| Compound | Symmetry | System | Method | Remark | Result |
|---|---|---|---|---|---|
| InGaZnO4 quenched into the amorphous state at 270 K ps⁻¹ | - | O atom (bonded to 1 In, 1 Ga and 2 Zn at 1.84 to 2.16 Å), defect-free, quenched sample 5 | r2SCAN with semicore states | such values missed their lab check; a learned potential made the glass | ¹⁷O C_Q -2.61 MHz |
| Ir(111), with a quarter layer of O in fcc hollows (2×2) | - | surface O atom (bonded to 2 Ir, and to Si of the adsorbate; 0.5 Å above the adsorbate-free surface's top heavy atom) beside reacted SiH4 (split into SiH2 (on Ir and O) and 2 × H (on Ir)), coverage 0.98 per nm² | r2SCAN+rVV10 | other products may be lower | min. O-Ir bond distance 2.16 Å; longest O–Ir bond length 2.22 Å; distance from surface O to the bonded Si atom of the adsorbate 1.68 Å |
| bare monoclinic HfO2(-111) | - | ordered monolayer of the alcohol C4H10O (R-OH → RO* + H*, R = butyl, H* on a surface anion), 2.29 molecules per nm², 1 per cell | rev-vdW-DF2 | this kind of calculation missed its lab check; such tilts were far too large | chain tilt with respect to the substrate normal 74 ° |
| the gas-phase dissociative electron attachment e⁻ + HNsBu2 → CH3CH2CHNHCH(CH3)CH2CH3⁻ + CH3 | - | parent molecule: di-sec-butylamine | B2GP-PLYP-D3(BJ)//ωB97X-D3(BJ) | not checked against measurements | reaction threshold energy from thermochemistry at 0 K 3.63 eV |
| hydroxylated α-cristobalite SiO2(101) (single silanols, 4.9 OH/nm²) | - | C atom (in C6H18HfN3; bonded to 2 H, N and C; one of 2 alike) of the adsorbed product of the step O-Hf(NEtMe)3* + NH3 → O-Hf(NH2)(NEtMe)2* + HNEtMe (earlier: Hf(NEtMe)4 binds at O-H and loses NEtMe as HNEtMe), coverage 0.61 per nm² | HSE06 ΔSCF on r2SCAN+rVV10 geometries | its lab check passed, but had no case like this; the product may have lower forms | C 1s core-level binding energy (CLBE, from the surface's pre-adsorption vacuum level, aligned to one measured peak) 290.69 eV |
| pristine p(2×2)-reconstructed Si(100) with buckled dimers | - | Ta atom (bonded to 5 F, and to Si of the surface) of intact adsorbed TaF5, coverage 0.85 per nm² | PBEsol ΔSCF on r2SCAN+rVV10 geometries | not checked against measurements; partly dissociated, with a bond stretched by over 18%; less sure, as electrons probably drifted into a level that the hole pulls down; less sure for a transition metal in a compound | shift in Ta 4f7/2 core ionisation energy relative to tantalum attached to 5 F in TaF5 gas -3.68 eV |
| wurtzite Al0.75Sc0.25N with 25% Ga on the cation sublattice | - | stress-free, one quasi-random Al24Sc12Ga12N48 cell | HSE | the same calculation in r2SCAN+rVV10 missed its lab check | thickness coupling coefficient kt² 11.7 % |
| α-AlF3 (01-12) surface with one additional AlF3 unit on it | - | reaction AlH2* + F* → AlH2F(g) at the added Al atom (originally bonded to 5 F), 1.92 nm² cell | ωB97M-V//r2SCAN+rVV10 | not checked against measurements; a state may be metastable | desorption energy of the volatile etch product 2.71 eV |
| wurtzite aluminum nitride | P63mc, No. 186 | complex of a H interstitial and Sc substituting for Al, charge -1, Cs symmetry, local vibrational mode: the highest of 3, mainly a stretch of Sc-H | r²SCAN | - | deuterium isotopic shift Δν in the harmonic approximation (D substituted for the defect H) -503.2 cm⁻¹; ν(H)/ν(D) (harmonic, H → D at the defect) 1.398 |
| copper (Cu) | Fm-3m, No. 225 | substitutional Cl impurity | PBEsol + defect scattering theory | - | dρ_0/dc (c → 0) 8.89 μΩ cm per at.% |
| intermediate of the gas-phase protolysis Ir(acac)(cod) + HI → Ir(cod)I + Hacac | - | singlet, whose only reacting bonds are the old Ir-O and the new Ir-I, off the path; Hacac: acetylacetone (enol), acac: acetylacetonate, cod: 1,5-cyclooctadiene | ωB97X-D3(BJ) | - | ΔS(298 K, 1 bar) relative to separated reactants -155.4 J/(mol K); additional inter-reactant Ir–H bond distance 1.56 Å; Ir–H Mayer BO (additional inter-reactant bond) 0.84; Hirshfeld fragment charge (first reactant) 0.28 e |
| Ca2Cu6P5 | I4/mmm, No. 139 | r2SCAN structure | PBEsol + Boltzmann transport with a constant mean free path | the same calculation in r2SCAN missed its lab check | 295 K ordinary Hall coeff. (low field, B along a, − for electrons, + for holes) 8.93 ×10⁻¹⁰ m³/C; ordinary weak-field Hall coefficient at 295 K with the field along the c axis (negative for electron-like carriers) -1.46 ×10⁻¹⁰ m³/C; direction-averaged ordinary low-field Hall coefficient R_H at 295 K (negative for electrons) 5.47 ×10⁻¹⁰ m³/C |
| SiH2Cl2 on the Si-terminated (111) surface of C54-phase TiSi2 | - | - | optB88-vdW//rev-vdW-DF2 | the same calculation in rev-vdW-DF2 missed its lab check; some starts fell apart, so it may be short-lived | ΔE_ads (negative for stable adsorption) -0.42 eV; formation energy referenced to gas-phase HCl, SiH4 and H2 -2.06 eV |
| a Si vacancy with added H near the interface of SiO2 on the polar faces of 4H-SiC | - | 3.2 Å into the 4H-SiC from interface 1, the Si face, (0001), of 4H-SiC against SiO2 | HSE | one site in one model; the defect moves or rebonds away from this site | total spin magnetization in charge state +2 1 Bohr magnetons; shortest bond distance from the H atom, to a neighbouring C, charge state +2 1.113 Å; intrinsic atomic orbital (IAO) partial charge of H in charge state +2 0.11 e; Hirshfeld spin moment of the Si atom carrying the most spin, charge state +2 0.14 Bohr magnetons |
| cyclo[CH2CH2CH2CH2CH2CH]* → cyclo[CH2CH2CH2CH2CHCH]* + H* on Ru(10-15) | - | - | optB88-vdW//rev-vdW-DF2 | the same calculation in rev-vdW-DF2 missed its lab check | energy barrier for the surface reaction from the adsorbed initial state 0.14 eV |
| CH3CH adsorbate on Mo(321) | - | - | r2SCAN+rVV10//rev-vdW-DF2 | the same calculation in rev-vdW-DF2 missed its lab check | energy of formation from CH4(g) and H2(g) 0.90 eV |
| Pmmn Cu3Al(100) under a thin melt-quenched SiO2 layer | - | layer of 39 atoms per nm², mean of 2 samples, 92 Å² surface cell, with the a axis shorter than b | r²SCAN | a learned potential made the layer | mean Al-O bond length between added atoms and substrate 1.77 Å; mean Cu-O bond length between added atoms and substrate 2.30 Å; mean Cu-Si bond length between added atoms and substrate 2.58 Å |
| beta-silicon nitride | - | nitrogen monovacancy (V_N), 2c (on the threefold axis) N site, charge +1, no free-carrier scattering, 1e20 defects/cm³ | r2SCAN + T-matrix and Boltzmann transport | this method missed its lab check on dopants that give free carriers; the defect's scattering is probably a little low; this method makes the pure crystal's conductivity far too high; a lower structure may have been missed; this charge state may not be the stable one | κ_lat perpendicular to c at 300 K 75.8 W/(m K); κ_L ∥ c at 300 K 164 W/(m K) |
| tetragonal (P42/nmc) Hf0.5Zr0.5O2 with Ce on 6.25% of the cation sites | - | clamped to the polar phase's (001) plane at -2% biaxial strain, in its own lowest orientation, one quasi-random Hf15Zr15Ce2O64 cell | r²SCAN | not checked against measurements | theoretical energy gap (counting any defect levels) 2.76 eV |
| clean amorphous Al2O3 surface | - | Cl atom (bonded to Al of the surface) of reacted HfCl4 (split into Cl3Hf (on Al and O) and Cl (on Al)), coverage 0.90 per nm² | r2SCAN ΔSCF on r2SCAN+rVV10 geometries | its lab check passed, but had no case like this; one small patch, and a learned potential made the glass; other products may be lower | Cl 2p3/2 core-level binding energy (CLBE, from the surface's pre-adsorption vacuum level, aligned to one measured peak) 204.25 eV |
| amorphous SiBCN with 8% H (modelled as Si28B24N54C8H10) | - | reaction Si-N + H2O → Si-OH + H-N of one molecule with one Si-N bond, at one 1.84 Å bond picked for a low transition state, with the attacked Si bonded to 4 N, and the leaving N to 3 Si at angles of 108° and 129° to the bond, at the transition state | r2SCAN+rVV10 | the glass is a bond-switching model | imaginary wavenumber ν̃‡ with the spectator glass atoms fixed 261 cm⁻¹; leaving-group distance d(Si–N_lg) at the attacked Si 2.40 Å; d(Si–O) between the attacked atom and the O from the molecule 1.88 Å; distance between the attacking molecule's oxygen and the transferring hydrogen 1.03 Å; d(N_leaving–H_transferred) 1.62 Å |
| an S vacancy near the interface of h-BN on monolayer MoS2 | - | 1.5 Å into the monolayer MoS2 from interface 2, at a site bonded to 3 Mo | HSE06+D3(BJ) | one site in one model; a broken-symmetry spin state | total spin magnetization in charge state -1 1 Bohr magnetons; shortest Mo-Mo distance across the vacancy in charge state -1 3.10 Å; Hirshfeld spin moment of the Mo atom carrying the most spin, charge state -1 0.64 Bohr magnetons |
| amorphous In-Ga oxide (In:Ga = 2:1) | - | H atom (neighbours In at 1.76 Å (which has 5 O), In at 2.22 Å (6 O); nearest O at 2.16 and 2.41 Å) at interstitial H (charge -1; as H on metal; nearest metals In at 1.8 Å, In at 2.2 Å, Ga at 2.3 Å, In at 2.6 Å and Ga at 3.5 Å) | HSE06 on r2SCAN geometries | such values missed their lab check, which had only other elements; a learned potential made the glass; usually not the lowest form at this charge | ²H quadrupole coupling constant C_Q 0.051 MHz; quadrupole asymmetry parameter η 0.34 |
| wurtzite AlN with 12.5% Sc on the cation sublattice | - | stress-free, one quasi-random Al42Sc6N48 cell, uniform polarization reversal through the layered hexagonal structure | HSE06 on r2SCAN+rVV10 geometries | not checked against measurements | ferroelectric switching barrier 162.1 meV per formula unit |